We ran rev-vdW-DF2 on CH3N(C)CH2 adsorbed on Mo(110) and found that its net QTAIM charge on the adsorbate is -1.13 e, its work-function difference between the surface with and without the adsorbate, one adsorbate per 1.12 nm² is -0.68 eV and its largest harmonic frequency of the adsorbed species is 3036 cm-1.
We ran rev-vdW-DF2 on the C(C)CCC(C)CHCH ring adsorbed on Ru(10-15) and found that its net QTAIM charge on the adsorbate is -1.88 e, its work-function difference between the surface with and without the adsorbate, one adsorbate per 1.35 nm² is -0.26 eV and its largest harmonic frequency of the adsorbed species is 3050 cm-1.
We ran rev-vdW-DF2 on CHCCHC adsorbed on Rh(111) and found that its net QTAIM charge on the adsorbate is -0.56 e, its work-function difference between the surface with and without the adsorbate, one adsorbate per 1.01 nm² is -0.56 eV and its largest harmonic frequency of the adsorbed species is 3052 cm-1.
We ran r2SCAN+rVV10 on PH2(tBu) adsorbed on α-cristobalite SiO2(101) with 4.9 single silanols per nm² (coverage 0.61 × 10¹⁴ cm⁻², molecular state) and found that its net atoms-in-molecules (Bader) charge on the adsorbate is 0.08 e and its change in vacuum level on adsorption is -0.38 eV.
When H adatom on the Ir(111) surface with an initial CH areal density of 3.9 nm⁻² (cell cross-section 1.03 nm^2) is calculated with rev-vdW-DF2, the net QTAIM charge on the adsorbate is -0.07 e, the Δφ on adsorption is 0.00 eV and the largest harmonic frequency of the adsorbed species is 2108 cm-1.